Computed values

Within DFT-r2SCAN, Au on In's site in bixbyite In2O3 [Ia-3] (charge +2, on the In site with 6 O at 2.18 Å) (remark: such values missed their lab check, which had only other elements) is found to have a mean initial-state In 3d binding energy shift of 6 atoms at 3.4 Å from the defect centre, relative to the pristine crystal of 0.78 eV and a mean initial-state In 3d binding energy shift of 3 atoms at 3.9 Å from the defect centre, relative to the pristine crystal of 0.72 eV.